Computed values

Y4N3 (space group R-3m) (treated as non-magnetic) was studied in r²SCAN+D4, where its volume equals 17 Å^3/atom.
Within r²SCAN, an Ir6Zr2B(110) slab (space group Fm-3m) is found to have a specific surface energy of 2.9 J/m².
Within r²SCAN, lautite (CuAsS) (space group Pnma) is found to have a modulus of elasticity in shear of 35 GPa and a modulus of elasticity in tension of 90 GPa.
Within r²SCAN+rVV10, ordered Mg0.8Hg0.2S (space group Cmc21) is found to have a crystallographic density D_x of 3.31 g/cm^3, an energy relative to competing phases of 51 meV/atom and a cohesive energy E_c of 3.69 eV atom⁻¹.
Al3CoO6 (space group R3) was studied in HSE06, where its volume equals 8 Å^3/atom.
Within r²SCAN+U+rVV10, a ZnCu2O4(001) slab (space group I41/amd) is found to have a valence band maximum below the vacuum level of 6.6 eV.
a Pt2Ni3(01-1) slab (space group P-1) was studied in r²SCAN, where its r2SCAN E_ad(CO) equals -1.759 eV.
AlCoSc (space group Amm2) was studied in r²SCAN, where its volume equals 16 Å^3/atom.
Within a search for surface states (r²SCAN), Tl2Cu2SnTe4 (space group Fmm2) (remark: may differ on a face or cut of like energy; a narrow gap among heavy atoms, without spin-orbit coupling) is found to have a semilocal-DFT surface bandgap of 0.27 eV.
Within r²SCAN+U, kagome-staircase nickel orthovanadate (remark: the magnetic order is undecided) is found to have a total magnetic moment per atom of 0.2 Bohr magnetons per atom.
Within the study of a defect (r²SCAN, against HSE06's band edges), a Cd-for-In substitution (CdIn) in WZ indium phosphide is found to have a ΔH_f of the defect at E_F = E_VBM + E_g/2 in its most favorable growth limit of 0.39 eV.
an Al4Ti8CN3(10-10) slab (space group P-3m1) was studied in r²SCAN, where its WF equals 4.0 eV.
Within r²SCAN, a rutile-type rhodium dioxide(310) slab is found to have a specific surface energy of 1.9 J/m².
Ga14AlCrO24 (space group P1) was studied in r²SCAN, where its volume equals 10 Å^3/atom.
Within r²SCAN+rVV10, rubidium metatitanate (space group Cmce) is found to have a total magnetic moment per atom of 0.0 Bohr magnetons per atom.
NiErP (space group P63/mmc) was studied in r²SCAN, where its modulus of elasticity in shear equals 70 GPa and its modulus of elasticity in tension equals 180 GPa.